DFT (PBEsol) run on Na2CdThTe4 (P2/m) finished: shear modulus (Hill average) = 12.46 GPa, Young's modulus (Hill average) = 32.85 GPa, Poisson's ratio (Hill average) = 0.318, longitudinal speed of sound in a polycrystal = 2.793 km/s, transverse speed of sound in a polycrystal = 1.443 km/s